- amorphous In-Ga-Zn oxide (In:Ga:Zn = 2:1:2), Ga atom (with a share of the trapped electrons; neighbours O at 1.88, 1.89 and 1.95 Å; nearest metal Zn at 2.46 Å; 1.91 Å from the defect) at an O vacancy (charge 0; the missing O was bonded to 1 Ga and 3 Zn; nearest metals Zn at 1.2 Å, Ga at 1.9 Å, Zn at 2.3 Å, Zn at 2.6 Å and Zn at 3.6 Å): r²SCAN (remark: a learned potential made the glass) increase in s-electron count within the atomic sphere relative to the same atom without the defect 0.12
- cation-codoped polar orthorhombic ZrO2 containing Mg (6.25% of cation sites) and Nb (12.5% of cation sites), stress-free, one quasi-random Zr26Nb4Mg2O64 cell, single domain, axis 1 the long one and 3 along the polarization as counted from fluorite: LDA (remark: not checked against measurements) elastic stiffness coefficient c44 (Voigt notation) 79 GPa, elastic stiffness coefficient c55 (Voigt notation) 84 GPa, elastic stiffness coefficient c66 (Voigt notation) 120 GPa
- interstitial O near the interface of orthorhombic Hf0.5Zr0.5O2(100) on amorphous Al2O3, 4.7 Å into the orthorhombic Hf0.5Zr0.5O2 from interface 2, bonded to 1 Hf + 2 Zr at charge 0, bonded to 2 Hf + 2 Zr at charge -2: TASK (remark: one site in one model; the defect moves or rebonds away from this site; its depth differs with its charge; the same calculation in HSE06 missed its lab check) effective correlation energy U_eff at charge state -1 -0.87 eV
- Si3H8(ads) → SiH3SiH2SiH2(ads) + H(ads) on iPr-amd-precovered (1.3 nm⁻²) Ni/Si-terminated NiSi(111), 1.54 nm² cell, iPr-amd: N,N'-diisopropylacetamidinate: r2SCAN+rVV10//rev-vdW-DF2 (remark: not checked against measurements; an adsorbed state may be short-lived; only a state on top of the layer, and a chemisorbed one may have been missed; it may split as it lands) energy of reaction with all species adsorbed separately -1.57 eV
- SiH4* ⟶ SiH3* + H* on a 8.9 nm⁻² Cl-precovered, Si-terminated IrSi(011) surface (b < a < c), 1.57 nm² cell: rev-vdW-DF2 (remark: this method missed its lab check on clean surfaces' barriers) activation energy (E_a) relative to the adsorbed reactant state 0.37 eV, reverse reaction barrier with respect to separately adsorbed products 1.95 eV
- CH3OH* → CH3* + OH* on the Ru(0001) surface with 1.3 PhEt nm⁻² preadsorbed, 1.59 nm² cell, PhEt: ethylbenzene: optB88-vdW//rev-vdW-DF2 (remark: the same calculation in rev-vdW-DF2 missed its lab check on clean surfaces' barriers; only an estimate, as no saddle converged) activation energy (E_a) relative to the adsorbed reactant state 1.06 eV, reverse reaction barrier with respect to separately adsorbed products 1.81 eV, E_TS relative to the gas-phase reactant 0.41 eV
- underdense amorphous InGaZnO4 of density 4.75 g/cm³, hydroxyl's O at interstitial H (charge +1): HSE06 on r2SCAN geometries (remark: such values missed their lab check; a learned potential made the glass; some sites aren't minima in HSE06; some sites include a lasting rearrangement of the glass) average absolute ¹⁷O quadrupole coupling constant C_Q for 33 sites 5.91 MHz, minimum absolute nuclear quadrupole coupling constant C_Q of oxygen-17 among 33 sites 3.72 MHz, highest absolute value of C_Q(¹⁷O) across 33 sites 8.00 MHz, 1σ dispersion in the magnitude of C_Q (e²qQ/h) for ¹⁷O over 33 sites 1.09 MHz
- thermal Ir ALD process (precursor: 1-ethylcyclopentadienyl-1,3-cyclohexadieneiridium(I), reactant: H2, substrate: Ir(100)), doses: 10 Pa for 2 s then 100 Pa for 10 s, with 5 s purges, chd: 1,3-cyclohexadiene: a mean-field microkinetic model on r2SCAN+rVV10//rev-vdW-DF2 (worse than guessing on published processes) (remark: this model missed its lab check; the model has no sink for the precursor's carbon, so any that stays limits growth; self-limited growth) net Ir gain per ALD cycle at a substrate temperature of 400 °C 1.2 atoms/nm²
- amorphous In-Ga-Zn oxide (In:Ga:Zn = 2:2:1), O atom (neighbours Ga at 1.94 Å (which has 5 O), In at 2.05 Å (4 O), In at 2.17 Å (6 O), In at 2.34 Å (6 O)), defect-free, quenched sample 7, 1 eV broadening, energy scale calibrated to ZnO's measured peak: LAK with a full core hole on r2SCAN geometries (remark: not checked against measurements; a learned potential made the glass) oxygen K-edge photoabsorption cross section at peak 1 of 2 0.73 Mb, O K-edge absorption cross section at the 2nd of 2 peaks 0.90 Mb
- dissociative electron capture by gaseous AsCl2(NiPr2) to give AsCl(NiPr2)⁻ and atomic chlorine: r2SCAN-D4//ωB97X-D3(BJ) (remark: not checked against measurements) 0 K thermochemical threshold energy 1.94 eV
- sapphire (aluminum(III) oxide), Zn–Zn complex (Zn_Al–Zn_Al), charge 0, spin 1, about Ci symmetry, nucleus: O with 2 Al at 1.85 to 1.94 Å and 2 Zn at 1.98 to 2.16 Å, with the most spin, mean of 2 alike: HSE06 (remark: HSE06, which gave the structure, may spread the hole too far) local p-channel spin population (PAW-sphere projection) 0.509 electrons
- surface-hydroxylated m-HfO2(-111) (2.3 OH_t and 2.3 OH_br per nm²), surface O atom (bonded to 3 Hf, and to Ti of the adsorbate; 1.1 Å below the adsorbate-free surface's top heavy atom) beside the adsorbed product of the step O-H* + O-Ti(OiPr)3* → (O)2Ti(OiPr)2* + iPrOH (earlier: Ti(OiPr)4 binds at O-H and loses OiPr as iPrOH), coverage 0.76 per nm²: HSE06 ΔSCF on r2SCAN+rVV10 geometries (remark: its lab check passed, but had no case like this; the product may have lower forms) O 1s core ionization energy (relative to the vacuum level of the surface with no adsorbate, calibrated using one experimental peak) 535.22 eV, O 1s CLS relative to the substrate component 0.03 eV
- bulk crystalline ScF3 (Pm-3m), etch reaction ScF3(s) + 2 iPrOH(g) → ScF(OiPr)2(g) + 2 HF(g): RPBE//r2SCAN+rVV10 (remark: only r2SCAN+rVV10 has a lab check's verdict) net reaction energy per atom removed 3.61 eV
- gas-phase ligand-exchange reaction SiH3N(CH3)2 + SiCl(CH3)3 → SiH2ClN(CH3)2 + SiH(CH3)3: transition-state theory with Eckart tunneling on ωB97M-V//ωB97X-D3(BJ) (remark: not checked against measurements) log10 of the high-pressure-limit rate constant (cm³ molecule⁻¹ s⁻¹) at 100 °C -37.9, log10 of the high-pressure-limit rate constant (cm³ molecule⁻¹ s⁻¹) at 200 °C -33.2, log10 of the high-pressure-limit rate constant (cm³ molecule⁻¹ s⁻¹) at 300 °C -30.1, log10 of the high-pressure-limit rate constant (cm³ molecule⁻¹ s⁻¹) at 400 °C -27.9
- amorphous SnO2 network, one H2O molecule, at one cell's lowest site, centred 1.72 Å from the nearest atom of the undisturbed glass, closest contact H to O 1.38 Å, at rest: r2SCAN+rVV10 (remark: a learned potential made the glass; bonds of the glass change; for the intact gas, which may also react with the glass) 7th highest harmonic frequency of the guest (host atoms fixed) 480 cm⁻¹, 8th highest harmonic frequency of the guest (host atoms fixed) 360 cm⁻¹, 9th highest harmonic frequency of the guest (host atoms fixed) 270 cm⁻¹
- rhombohedral LaAlO3 (R-3c), Cr on Al's site, in its lowest form at each charge: DD-r2SCAN (remark: rough, as the host's stress is far from linear; not checked against measurements) defect relaxation volume for q = 0 4.6 Å3
- LaCl3(10-10), ligand transfer Cl* + HI → I* + HCl, which hands I to a top La atom (originally bonded to 8 Cl), 1.96 nm² cell: r2SCAN+rVV10 (remark: not checked against measurements) E_ads of the reactant prior to reaction (more negative = stronger binding) -0.44 eV, ΔE_rxn (separated reactants → separated products) 0.16 eV, ΔE_rxn (separated reactants → adsorbed products, before desorption) -0.20 eV, E_des(product) 0.37 eV, E_rxn for the most stable form of the surface found, isolated reactants to isolated products -0.05 eV
- bare Rh(111), surface Rh atom (bonded to 9 Rh, and to C and Cr of the adsorbate; level with the adsorbate-free surface's top heavy atom; one of 3 alike) beside reacted Cr(CO)6 (split into C4CrO4 (on Rh) and 2 × CO (on Rh)), coverage 1.01 per nm²: RPBE ΔSCF on r2SCAN+rVV10 geometries (remark: its lab check passed, but had no case like this; other products may be lower) E_B(Rh 3d5/2) (E_F = 0, calibrated to one experimental line) 307.25 eV, Rh 3d5/2 CLS relative to the substrate component 0.03 eV
- amorphous phase of In-Ga-Zn-O with 4:1:1 cation stoichiometry, In atom (bonded to 6 O; 3.08 Å from the defect) at interstitial H (charge -1; as a hydroxyl; nearest metals In at 2.6 Å, In at 2.7 Å, In at 2.7 Å, In at 3.0 Å and In at 3.1 Å): LAK on r2SCAN geometries (remark: such values missed their lab check, which had only other elements; a learned potential made the glass; it may ionize in a larger cell; metals trap two of the electrons, and in HSE06 such forms are almost never as stable as charge +1) QCC C_Q for In-115 86 MHz
- O diffusion along the coincidence interface of Ir(111) with N-terminated WC-type TaN(0001), matched at 16:13 surface cells, rotated by 13.9°, TaN strained by 2.7% and 2.7%: RPBE (remark: the same calculation in r2SCAN missed its lab check; an idealized interface; metastable, as the host can rebuild around the defect; some host atoms leave their sites in the lowest form) barrier to interstitial diffusion of O along [-101] 1.66 eV, barrier to interstitial diffusion of O along [1-21] 1.66 eV
- the gas-phase abstraction Ir(EtCp)(CO)2 + NH2 → Ir(cyclo[C(CHCH3)CHCHCHCH])(CO)2 + NH3: PBE0-D3(BJ)//ωB97X-D3(BJ) (remark: the same calculation in ωB97M-V missed its lab check on transition metals' reaction enthalpies) 298 K reaction enthalpy -81.4 kJ/mol
- reaction HI* → H* + I* on Mo(110) precovered with 2.3 acac per nm², 1.75 nm² cell, acac: acetylacetonate: harmonic transition-state theory on rev-vdW-DF2 (remark: this method missed its lab check on clean surfaces' barriers; the layer has a lower arrangement that the search missed; the saddle is mainly another motion than the bond's breaking) log10 k_f(200 °C) in s⁻¹ 8.3, log10 k_f(300 °C) in s⁻¹ 9.1, log10 k_f(400 °C) in s⁻¹ 9.7
- Os (osmium) (P6_3/mmc, hexagonal), freestanding 0.65-nm-thick (0001)-oriented thin film, 3 atomic layers, with 7.7 H atoms/nm² adsorbed in an ordered layer on the top face, 300 K, current along [1-100]: RPBE on rescaled r2SCAN geometries (remark: not checked against measurements) width-normalized ballistic conductance 11.0 G₀/nm, ballistic electrical conductance divided by cross-section area 1.31 ×10¹⁵ S/m², ballistic conductance per unit area relative to bulk 1.17, conductivity ratio σ/σ_bulk assuming equal, constant relaxation times 0.917, G_bal/G_bal,clean along the same crystal direction 0.909
- clean rutile TiO2(110) slab, ordered monolayer of the alcohol C12H26O (R-OH → RO* + H*, R = dodecyl, H* on a surface anion), 3.49 molecules per nm², 2 per cell: rev-vdW-DF2 (remark: this kind of calculation missed its lab check; sensitive to the slab's thickness; such tilts were far too large; protons moved, so the layer isn't quite the equation's product) tail tilt ⟨θ⟩ from the surface normal 54 deg
- near-interface Mg_Ga plus H in an a-HfO2/a-InGaZnO4 stack, 3.1 Å into the amorphous InGaZnO4 from interface 1: r²SCAN (remark: one site in one model; the glass itself may hold the carrier; involves a charge at which the stack's own anions bond to each other; its depth differs with its charge; the same calculation in HSE06 missed its lab check) +2/0 CTL referenced to the VBM of amorphous InGaZnO4 0.51 eV
- ordered Hf0.5Zr0.5O2 (Pc, monoclinic), N–Ta complex (N_O–Ta_Hf), polar orthorhombic phase, Hf and Zr in alternate (001) planes, charge +1, spin 1/2, on the O site with 2 Hf and 1 Zr at a mean 2.11 Å, about C1 symmetry, nucleus: O with 1 Ta at 2.15 Å, 2 Zr at 2.17 to 2.31 Å, 1 Hf at 2.18 Å and 1 O at 2.46 Å, 2.63 Å from the atom with the most spin: r2SCAN on HSE06 geometries (remark: this charge is never the stable one; in a test radical the isotropic part was over 25% off the all-electron value) isotropic hyperfine parameter a for ¹⁷O -20.6 MHz, anisotropic part b of the ¹⁷O hyperfine interaction (A∥ = a_iso + 2b) -7.95 MHz
- Fe diffusion along the coincidence interface between Cu (111) and the (0001) face of β-Si3N4, matched at 9:1 surface cells, rotated by 0°, Si3N4 strained by -0.3% and -0.3%: RPBE (remark: the same calculation in r2SCAN missed its lab check; an idealized interface) Q along [-101] (formation + migration) 1.91 eV, Q along [1-21] (formation + migration) 1.91 eV
- GaN (gallium mononitride), F–Mn complex (F_N–Mn_Ga), charge -1, spin 5/2, about C1 symmetry, nucleus: Ga with 3 N at 2.00 to 2.06 Å, 3.08 Å from the atom with the most spin: PBEsol on HSE06 geometries (remark: the isotropic part lacks core polarization) gallium-69 contact hyperfine constant 1.51 MHz, Ga-69 dipolar hyperfine constant A_dip (A∥ = A_iso + 2A_dip) 0.59 MHz
- hydrogen interstitial (H_i) in amorphous In-Zn oxide with In:Zn = 2:1, 168-atom sample no. 7: HSE06 (relaxed in HSE06) + transition-state theory with r2SCAN prefactors (remark: a learned potential made the glass; the activation energy is too high, to judge by measurements) log10 of the diffusion pre-exponential factor D_0 in cm²/s, charge state +1, 100 to 400 °C -1.8
- In2O3 (Ia-3) with Mo on 1.56% of the In sites (4.8×10²⁰ cm⁻³), periodic array of neutral dopants, site beside 6 O, at the undoped r2SCAN lattice, site symmetry -3, no spin-orbit coupling: r²SCAN (remark: not checked against measurements; another form is close in energy, and other methods may prefer it; dopant states pin the Fermi level, so the carrier count is an estimate) magnetic moment per impurity atom 2.59 μB, Mo magnetic moment 2.17 μB, magnetic moment on the nearest neighbors of Mo 0.03 μB
- (0001)-oriented β-Si3N4 with 6.0 NH2 and 6.0 NH surface species per nm², band of the Si-N stretch of NH2 bonded to Hf and Si (the lower in wavenumber of 2 such; one mode per cell) at the reacting site after the step N-H* + N-HfCl3* → (N)2HfCl2* + HCl (earlier: HfCl4 binds at N-H and loses Cl as HCl), 1.5 nm² cell: rev-vdW-DF2 (remark: such values missed their lab check in r2SCAN+rVV10; the product may have lower forms; less sure, as it couples to atoms that were held) harmonic vibrational wavenumber ν̃ 732 cm⁻¹
- zircon-type hafnium(IV) silicate, Si–H complex (Si_Hf–H_i), in its lowest form at each charge: r²SCAN (remark: not checked against measurements) lowest eigenvalue of the elastic dipole tensor in charge state -1, with the Fermi level at the VBM (positive for lattice expansion) 8.0 eV, intermediate principal value of the force dipole tensor (elastic dipole, positive for dilation of the crystal) in the -1 charge state, E_F at the valence band top 13.7 eV, largest principal value of the elastic dipole tensor in charge state -1 with the Fermi level at the VBM (positive for lattice expansion) 17.6 eV